DFT results

Crystal & Symmetry & Case & Theory & Remark & Result & experiment \\
\hline
κ-Fe3AlC & Pm-3m, #221 & - & WC & - & density of states within about 0.2 eV of the Fermi level 0.882 states/eV per atom; spin polarisation near the Fermi level -61.99 %; largest spin moment on one atom 1.047 μB & - \\
BaAg2Ga & R-3m, #166 & - & LDA & - & density of states within about 0.2 eV of the Fermi level 0.538 states/eV per atom & - \\
ScTaB4 & Pmmm, #47 & - & PW91 & - & density of states within about 0.2 eV of the Fermi level 0.112 states/eV per atom & - \\
L10 PtZn & - & (001) biaxial strain, ε_∥ = -3.6%, ε_⊥ = 0 & PBEsol & - & density of states within about 0.2 eV of the Fermi level 0.210 states/eV per atom; mean Fermi velocity 12.12 10⁵ m/s; energy relative to the unstrained cell 56.62 meV/atom; mean in-plane stress, positive in tension -19.85 GPa & - \\
ZrTiSi2 & Pmn21, #31 & (001) biaxial strain, ε_∥ = +2.4%, ε_⊥ = 0 & LDA & - & density of states within about 0.2 eV of the Fermi level 0.312 states/eV per atom & - \\
AuTe2I & Pmma, #51 & - & SCAN & doubtful & density of states within about 0.2 eV of the Fermi level 0.090 states/eV per atom & - \\
Hf3Zr2N5 & R-3m, #166 & +3% strain applied along the [010] axis & PBEsol & - & density of states within about 0.2 eV of the Fermi level 0.317 states/eV per atom & - \\
Ti3HfSi4 & Pmmm & on the lattice of Ti3VSi4 & TPSS & - & density of states within about 0.2 eV of the Fermi level 0.529 states/eV per atom & - \\
NbWS2Se2 & - & atomically thin sheet, strained +0.75% along both in-plane axes & GFN1-xTB (tight binding) & - & density of states within about 0.2 eV of the Fermi level 0.771 states/eV per atom; energy relative to the unstrained cell 1.174 meV/atom; mean in-plane stress, positive in tension 0.676 N/m & - \\
NaCl-type indium arsenide & - & - & RPBE & - & density of states within about 0.2 eV of the Fermi level 0.621 states/eV per atom; mean Fermi velocity 7.812 10⁵ m/s; shear modulus (Hill average) 24.84 GPa; Young's modulus (Hill average) 65.00 GPa; elastic constant C11 116.6 GPa; elastic constant C12 26.51 GPa & InAs (F-43m): shear modulus 28 GPa, Young's modulus 74 GPa \\
FeRhNi2 & Fm-3m, #225 & same cell size and shape as FeCoNi2 & PBE & doubtful: the run may have ended in a false, metastable or unconverged electronic or spin state & density of states within about 0.2 eV of the Fermi level 1.695 states/eV per atom; mean Fermi velocity 2.513 10⁵ m/s; largest spin moment on one atom 0.001 μB & - \\
Sn2Al & I4/mmm & - & PBE & - & density of states within about 0.2 eV of the Fermi level 0.582 states/eV per atom & - \\
ZrWCu6 & Pmm2, #25 & - & PW91 & - & density of states within about 0.2 eV of the Fermi level 0.381 states/eV per atom & - \\
BAlSb2 & R3m & +1% biaxial strain in the (0001) plane & PBE+D3(BJ) & doubtful: the average over energy may be far from the value at the Fermi level itself, and can even change the other way & density of states within about 0.2 eV of the Fermi level 0.044 states/eV per atom & - \\
VHfS2Se2 & - & atomically thin sheet, +2% uniaxial strain along the shortest lattice vector & PW91 & - & density of states within about 0.2 eV of the Fermi level 0.507 states/eV per atom; spin polarisation near the Fermi level 79.35 %; largest spin moment on one atom 1.076 μB & - \\
hafnium monosilicide & Cmmm, #65 & same cell size and shape as TiSi & r²SCAN & - & density of states within about 0.2 eV of the Fermi level 0.297 states/eV per atom; mean Fermi velocity 7.298 10⁵ m/s & - \\